When SrBe3O4 in P6322 (ion: He, by: interstitial, directions: 1) is calculated with r2SCAN (on a learned potential's structures, which DFT didn't relax again where its forces were small, with any size correction from that potential's own relaxations), the migration barrier for interstitial He along the easiest path is 1.94 eV.